ordered ZnS₀.₂₅Se₀.₇₅ (112̄0) surface in P3m1, 9.8-Å-thick slab by r2SCAN+D3(BJ)-ATM => theoretical direct gap Eg,dir 2.663 eV
InMg₂N (112̄0) surface in P6₃/mmc, 6.4-Å-thick slab by PET-OMAD-S (machine-learned potential) (remark: doubtful: the cells may differ in a second way, such as a distortion that only some of them made, so their differences needn't come from the stated change) => surface energy γ 1.20 J m-2